Simulation summary

non-crystalline TiO2 with 4.1 surface OH groups per square nanometer, MoO2Cl2 adsorbed on a full inhibitor layer of (dimethylamino)trimethylsilane (bound by SiMe3(NMe2) + H* → SiC3H9* + C2H7N; 3.4 per nm²), 1.46 nm² cell / rev-vdW-DF2//r2SCAN+rVV10 (remark: not checked against measurements; one patch of a glass that a learned potential made) / adsorption energy of the intact molecule, negative when bound: -0.41 eV
α-quartz silicon dioxide (space group No. 154), carbon–fluorine complex (C_Si–F_O), charge 0, spin 1/2, about C1 symmetry, nucleus: O with 2 Si at 1.61 Å, 3.76 Å from the atom with the most spin / hybrid DFT (HSE06) / l = 1 component of the spin population in the atom's PAW sphere: 0.002 electrons
monoclinic hafnia (space group No. 14), interstitial ruthenium, charge +3, spin 1/2, about Ci symmetry, nucleus: Hf with 7 O at 2.03 to 2.28 Å and 1 Ru at 2.58 Å, 2.58 Å from the atom with the most spin, mean of 2 alike / DD-PBE0 on HSE06 geometries / spin density integrated over the atom's Voronoi cell: -0.004 electrons
clean copper (111) surface, (cyclopentadienyl)tris(dimethylamido)hafnium adsorbed, 0.88 nm² cell / transition-state theory on optB88-vdW//r2SCAN+rVV10 (remark: not checked against measurements; crowded by its periodic images) / Arrhenius desorption activation energy of the intact molecule at 250 °C: 0.94 eV / log10 of the first-order rate constant for molecular desorption in s⁻¹ at 150 °C: 10.1 / log10 of the first-order rate constant for molecular desorption in s⁻¹ at 250 °C: 12.3
O diffusion into the Si-terminated C54-TiSi2(111) surface, axes a < b < c, 1.5 O atoms/nm², from its most stable site up to 2.15 Å deep to that 2.15 to 4.3 Å deep / RPBE on rescaled rev-vdW-DF2 geometries (remark: not checked against measurements; the clean surface is partly reconstructed) / Ea (overall, without ZPE): 0.57 eV
amorphous In-Ga-Zn-O (In:Ga:Zn = 1:2:1), Zn atom (neighbours O at 1.87, 1.93 and 1.93 Å; nearest metal Ga at 3.13 Å; 2.02 Å from the defect) at an O vacancy holding two H (charge +1; as H2; the missing O was bonded to 1 In, 1 Ga and 1 Zn; nearest metals Ga at 2.0 Å, Zn at 2.0 Å, In at 2.9 Å, Ga at 3.1 Å and Ga at 3.2 Å) / DFT (r2SCAN) (remark: a learned potential made the glass; this form is never the stable one in HSE06) / site-projected s spin magnetisation (PAW sphere): 0.018 electrons / p contribution to the atom's net spin in its projector augmented-wave (PAW) sphere: 0.027 electrons / d-orbital spin population in the atom's PAW sphere: 0.012 electrons
metathesis reaction BCl3 + SiH2Cl2 → BHCl2 + SiHCl3 in the gas phase / ωB97M-V//ωB97X-D3(BJ) (remark: not checked against measurements) / activation enthalpy ΔH‡ at 298 K for the singlet pathway from isolated reactants: 93.4 kJ mol⁻¹
O-site vacancy in a low-density amorphous InGaZnO4 model (5.53 g/cm³), 168-atom sample no. 5, Fermi level at the conduction band minimum, against ½O2 / HISS (remark: a learned potential made the glass; not checked against measurements; corrected for the glass's own relaxation) / ΔEf(min) + ΔEm(long-range) for charge state +2: 5.01 eV